First-principles data

We ran r²SCAN on the Ni₃Sn₄(111̄) surface (C2/m) (NSP calculation) and found that its WF is 4.42 eV.